[r2SCAN meta-GGA] VNaS₂ [I4̄2d]: formation enthalpy = -1.19 eV atom⁻¹
[r2SCAN+rVV10] Y₄CN₂ [P4₁22]: magnetization M = 0.03 Bohr magnetons per atom
[r2SCAN+U] Mg4CdZnNiO7 [R3m]: calculated density = 5.36 g/cm^3, E_hull (compound itself excluded from the hull) = 53 meV per atom
[r2SCAN meta-GGA] AgBS2 [I-42d]: magnetization M = 0.00 Bohr magnetons per atom
[HSE06 hybrid DFT] TlFeTe2 [I-42d]: computed electronic band gap = 0.95 eV [measured: TlFeTe2 (phase not stated): band gap 0.42 eV (electrical conductivity vs temperature)]
[r2SCAN meta-GGA] VAg₂CO₂F₆ [P1̄], (001) slab: ionization potential (IP) = 6.23 eV
[r2SCAN meta-GGA] MgBe8P6 [R-3m]: formation enthalpy = -0.34 eV atom⁻¹
[r2SCAN meta-GGA] Al₂GaBN₄ [P2₁]: calculated density = 3.92 g/cm^3, E_hull (compound itself excluded from the hull) = 48 meV per atom, cohesive energy Ec = 5.70 eV atom⁻¹